DFT results

r²SCAN, from the optical spectrum gives MnRuAl2 [Fm-3m] a Drude plasma frequency of 4.73 eV.

r²SCAN predicts that Li2HgSiO4 [I-42m, #121] has a volumetric mass density of 5.74 g/cc and an E_coh per atom of 4.59 eV/atom.

r²SCAN+rVV10 gives W4Mo3Te6S8 [P-6] a calculated direct band gap of 0.90 eV.

r²SCAN predicts that Sc5Zr2TiN8 [I4/mmm, #139] has a volumetric mass density of 5.22 g/cc, an energy above the convex hull of competing phases of 18 meV/atom, an E_coh per atom of 6.77 eV/atom and a total DOS at the Fermi energy of 0.22 per eV per atom.

GGA-PBEsol predicts that Ca3YO4 [I4/mmm, #139] has a compression modulus of 128 GPa.

Boltzmann equation in r²SCAN predicts that ScAlTeO6 [P312, #149] (temperature: 300) has an average κL (r2SCAN, 300 K) of 14.3 W/m·K, a smallest principal value of the lattice thermal conductivity tensor at 300 K from the Boltzmann transport equation with r²SCAN of 11.83 W/m·K, a κph anisotropy ratio (max/min, 300 K, r2SCAN-BTE) of 1.31, an average relative linewidth ⟨Γ/ω⟩ at 300 K from the r2SCAN phonon Boltzmann equation of 0.86 % and a relative coherence contribution to the lattice thermal conductivity at 300 K (BTE, r2SCAN) of 1.30 %.

HSE gives ZnInNS [Pmn21, #31] a calculated direct band gap of 1.39 eV.

vdW-DF-cx predicts that GaSe2 [Pnnm, #58] has an E_f of -0.4 eV/atom.

r²SCAN predicts that BaY2Si2O8 [P3, #143] has a magnetization M of 0.0 Bohr magnetons per atom.

r²SCAN predicts that Cu2SCl [P-3m1, #164] has a magnetization M of 0.0 Bohr magnetons per atom.

r²SCAN+rVV10 predicts that cubic AlSb (temperature: 600) has a r2SCAN Boltzmann-transport lattice thermal conductivity κl along the best-conducting direction at 600 K of 22.90 W/m·K, an average LTC at 600 K excluding isotope scattering, from r2SCAN Boltzmann transport calculations of 23.24 W/m·K, a r2SCAN BTE 4ph share of heat-carrying phonon scattering at T = 600 K of 32.8 %, a cutoff MFP giving half of the total lattice thermal conductivity at 600 K by the BTE with the r2SCAN meta-GGA of 138.6 nm, an a-axis lattice thermal conductivity at 600 K (r2SCAN, phonon BTE) of 22.90 W/m·K and a b-axis lattice thermal conductivity at 600 K from the Boltzmann transport equation with r2SCAN of 22.90 W/m·K.

r²SCAN gives Cu3In9Se14 [P1] an atomic volume of 28 Å³/atom.